Calculations on a single H adatom on monolayer MoS2 with r²SCAN+rVV10 yield a d_min(adatom–S) at the saddle point of the lowest-energy hopping path of 1.71 Å, a height above the topmost atom of the clean surface at the saddle point of the lowest-barrier hop of 0.84 Å, a Bader charge at the saddle point of the lowest-barrier hop of 0.11 e and an abs(μ_spin) on the adatom (Hirshfeld, easiest-hop saddle) of 0.14 Bohr magnetons.